formula & case & theory & remark & domain-wall motion barrier without the defect, for the same wall area [eV] \\
\hline
N in place of O at the 180° domain wall on (110) in polar orthorhombic (Pca21) Hf0.5Zr0.5O2 & with the tetragonal pattern reversed and the polar layers in register, cations ordered in planes that alternate along c, charge -1, defect at (0.25, 0.25, 0.25) of the non-polar parent's cell, 4-fold O site, one defect per 74 Å² of wall, wall moving with oxygen crossing the cation plane & r2SCAN+rVV10 & not checked against measurements; depends on the cell's width & 0.245 \\
wurtzite GaN with Mg replacing Ga at the 180° domain wall on (10-10) & IDB*-type inversion domain wall (zigzag), defect in the -1 charge state, areal defect density 1/197 Å⁻², flat-wall migration & HSE06 on r2SCAN+rVV10 geometries & not checked against measurements & 6.651 \\
Sr dopant on the Hf site at the 180° (010) domain wall in orthorhombic Pca2_1 Hf0.5Zr0.5O2 & Pbca-type DW (tetragonal-mode reversal, no polar-layer shift), alternating (001) cation planes, charge state -2, defect site (0, 0, 0) of the nonpolar parent, 53 Å² of DW per defect, DW migration with O crossing the cation plane & PBEsol on r2SCAN+rVV10 geometries & not checked against measurements & 0.729 \\
Al in place of Hf paired with a vacancy of O at the 180° domain wall on (010) in polar orthorhombic (Pca21) HfO2 & with the tetragonal pattern reversed and the polar layers in register, which is locally Pbca, charge +1, defect at (0, 0, 0) and (0.25, -0.25, 0.25) of the non-polar parent's cell, 3-fold O site, one defect per 53 Å² of wall, wall moving with oxygen crossing the cation plane & r2SCAN+rVV10 & not checked against measurements & 0.826 \\
La substituting for Hf paired with an O vacancy at the 180° domain wall on (100) in polar orthorhombic (Pca2₁) Hf0.5Zr0.5O2 & tetragonal pattern: kept, polar layers: in register, cation order: alternating planes along c, defect charge: +1, positions in nonpolar parent cell: (0, 0, 0) and (0.25, -0.25, -0.25), O site coordination: 3, wall area per defect: 51 Å², wall motion path: O stays in its cation tetrahedron & PBEsol on r2SCAN+rVV10 geometries & not checked against measurements; depends on the cell's width & 0.294 \\
Al in place of Hf at the 180° domain wall on (010) in polar orthorhombic (Pca21) Hf0.5Zr0.5O2 & with the tetragonal pattern reversed and the polar layers in register, which is locally Pbca, cations ordered in planes that alternate along c, at +1% biaxial strain across the polar axis, charge -1, defect at (0, 0, 0) of the non-polar parent's cell, one defect per 53 Å² of wall, wall moving with oxygen crossing the cation plane & LDA on r2SCAN+rVV10 geometries & not checked against measurements & 0.783 \\
Y in place of Hf at the 180° domain wall on (110) in polar orthorhombic (Pca21) Hf0.5Zr0.5O2 & with the tetragonal pattern reversed and the polar layers in register, cations ordered in planes that alternate along c, charge -1, defect at (0, 0, 0) of the non-polar parent's cell, one defect per 74 Å² of wall, wall moving with oxygen crossing the cation plane & r2SCAN on r2SCAN+rVV10 geometries & not checked against measurements; depends on the cell's width & 0.262 \\
Y-on-Hf substitutional defect at a head-to-tail 90° domain wall parallel to (011) in polar o-phase (Pca21) HfO2 & twin wall (a,b,c) → (a,c,b), defect of charge -1 at fractional coordinates (0, 0, 0) of the nonpolar parent phase, one per 74 Å² of wall, no oxygen leaves its cation tetrahedron as the wall moves & r2SCAN on r2SCAN+rVV10 geometries & not checked against measurements & 0.064 \\
Sn_Nb defect at the (11-20) 180° domain wall in R3c LiNbO3 & Y wall, defect charged -1, at (0.5, 0.5, 0.5) of the rhombohedral cell of the unpolarized parent, 82 Å² of wall for each defect & PBEsol on r2SCAN+rVV10 geometries & not checked against measurements & 0.172 \\
O vacancy at the 180° domain wall on (010) in polar orthorhombic (Pca2₁) Hf0.5Zr0.5O2 & with the tetragonal pattern reversed and the polar layers in register, which is locally Pbca, cations ordered in planes that alternate along c, at +1% biaxial strain across the polar axis, charge +2, defect at (0.25, 0.25, 0.25) of the non-polar parent's cell, 4-fold O site, one defect per 53 Å² of wall, wall moving with oxygen crossing the cation plane & PBEsol on r2SCAN+rVV10 geometries & not checked against measurements & 0.762 \\
wurtzite AlN with Ge replacing Al at the 180° domain wall on (21-30) & kinked IDB*, kink spacing 2½ cells, migrating by kink motion, charge state +1, one defect per 82 Å² of wall & HSE06 on r2SCAN+rVV10 geometries & not checked against measurements & 1.011 \\
Bi dopant on the Pb sublattice at the (100)-plane 180° domain wall in tetragonal PbTiO3 & pseudomorphic to SrTiO3, q = +1, defect coordinates (0, 0, 0) referred to the non-polar parent structure, defect coverage of one per 65 Å² of wall, planar wall displacement & LDA on r2SCAN+rVV10 geometries & not checked against measurements; may not be converged with the cell's length & 0.360 \\
Sc in place of Al paired with O in place of N at the 180° domain wall on (11-20) in wurtzite AlN & the armchair inversion boundary, charge +1, defect at (0.333, 0.667, 0) and (-0.333, 0.333, 0) of the non-polar parent's cell, one defect per 107 Å² of wall, wall moving held flat & HSE06 on r2SCAN+rVV10 geometries & not checked against measurements & 2.017 \\
O vacancy at the 180° domain wall on (110) in polar orthorhombic (Pca2₁) HfO2 & with the tetragonal pattern reversed and the polar layers in register, charge +2, defect at (0.25, 0.75, 0.25) of the non-polar parent's cell, 3-fold O site, one defect per 73 Å² of wall, wall moving with oxygen crossing the cation plane & r2SCAN+rVV10 & not checked against measurements; depends on the cell's width & 0.264 \\
Hf in place of Al at the 180° domain wall on (10-10) in wurtzite AlN & the zigzag inversion boundary IDB*, charge +1, one defect per 185 Å² of wall, wall moving held flat & r2SCAN+rVV10 & not checked against measurements & 6.034 \\
Y substituting for Zr paired with an O vacancy at the 180° domain wall on (010) in polar orthorhombic (Pca2₁) ZrO2 & Pbca-type DW (tetragonal-mode reversal, no polar-layer shift), charge state +1, complex at (0, 0, 0) and (-0.25, -0.25, -0.25) of the nonpolar parent, 3-coordinate O site, 54 Å² of DW per complex, DW migration with O crossing the cation plane & r2SCAN on r2SCAN+rVV10 geometries & not checked against measurements & 0.688 \\